formula	system	theory	remark	reaction energy of filling the O vacancy (negative if favourable) (from ½F2, charge 0 when empty and +1 when filled, Fermi level at the conduction band minimum) [eV]	reaction energy of filling the O vacancy (negative if favourable) (from ½F2, charge +2 when empty and +1 when filled, Fermi level at the conduction band minimum) [eV]
F_O defect in a-In-Ga-Zn-O with a cation ratio of In:Ga:Zn = 3:2:1	O site with bonds of 1.89 Å to Ga, 1.94 Å to Zn, and 2.18 and 2.49 Å to In before substitution	HISS	a learned potential made the glass; not checked against measurements; one site in one model	-4.75	-5.45